Task: estimate the r2SCAN+rVV10 result for ZrF$_4$ adsorbed on the bare (111) facet of Cu (molecular adsorption, coverage 1.14 nm⁻²).
Answer: closest bonding distance of adsorbate Zr to surface Cu 3.24 Å and largest change in Zr-F bond length on adsorption 0.029 Å